Calculations on ordered Cs<sub>0.5</sub>Rb<sub>0.5</sub>H [P4/mmm, no. 123] (+2.4% biaxial strain parallel to (110)) with AM05 yield a strain energy of 2.284 meV atom⁻¹ and an avg. in-plane stress (+ = tension) of 0.568 GPa.
Calculations on epsilon-dititanium nitride (+2.4% equibiaxial strain in (100), other strain components zero) with HSE06 yield a strain energy of 22.08 meV atom⁻¹ and an avg. in-plane stress (+ = tension) of 11.59 GPa.
Calculations on Mg<sub>3</sub>NbAu<sub>4</sub> [P4/mmm, no. 123] (+2% biaxial strain parallel to (001)) with r2SCAN yield a strain energy of 3.644 meV atom⁻¹ and an avg. in-plane stress (+ = tension) of 1.310 GPa.
Calculations on ordered Cd<sub>0.5</sub>Zn<sub>0.5</sub>Te [P-4m2, no. 115] (under uniaxial strain of +3% in the [110] direction, other dimensions fixed) with Stillinger-Weber (force field) yield a strain energy of 6.030 meV atom⁻¹ and a uniaxial stress σ (positive in tension) of 2.055 GPa.
Calculations on Hg4ZnSe2Te3 [R3m] (+4.5% shear strain between [0001] and [1-100]) with Stillinger-Weber (force field) yield a strain energy of 2.960 meV atom⁻¹ and a tangential stress of 0.694 GPa.
Calculations on PtCu<sub>3</sub> [P4/nmm, no. 129] (-2.4% biaxial strain parallel to (001)) with r2SCAN (remark: doubtful) yield a strain energy of 5.675 meV atom⁻¹.
With MACE-MPA-0 (machine-learned potential), we obtain for GeN4SiZr [Imma] (+0.5% (001) biaxial strain) a strain energy of 0.516 meV atom⁻¹ and an avg. in-plane stress (+ = tension) of 1.519 GPa.
With PET-OMAD-S+D3(BJ) (machine-learned potential), we obtain for ordered GaTe<sub>0.125</sub>Se<sub>0.5</sub>S<sub>0.375</sub> [P3m1, no. 156] (-1.6% biaxial strain parallel to (0001)) a strain energy of 4.498 meV atom⁻¹ and an avg. in-plane stress (+ = tension) of -2.084 GPa.
With PBEsol, we obtain for ordered RbCuS<sub>0.5</sub>Te<sub>0.5</sub> [Amm2, no. 38] (+1.5% [010] uniaxial strain) a strain energy of 0.188 meV atom⁻¹ and a uniaxial stress σ (positive in tension) of 0.276 GPa.
With PET-MAD-S 1.6 (machine-learned potential), we obtain for Au<sub>2</sub>AgIn<sub>2</sub>Sn [R3m, no. 160] (-1.2% biaxial strain parallel to (0001)) a strain energy of 1.710 meV atom⁻¹ and an avg. in-plane stress (+ = tension) of -0.993 GPa.
Calculations on zinc-blende aluminium arsenide (-3% biaxial strain parallel to (001)) with PBEsol yield a strain energy of 14.89 meV atom⁻¹ and an avg. in-plane stress (+ = tension) of -3.555 GPa.
Calculations on Hf6NO [P-3] (-1% biaxial strain in the (0001) plane) with PET-MAD-S 1.6 (machine-learned potential) yield a strain energy of 3.250 meV atom⁻¹ and an avg. in-plane stress (+ = tension) of -3.096 GPa.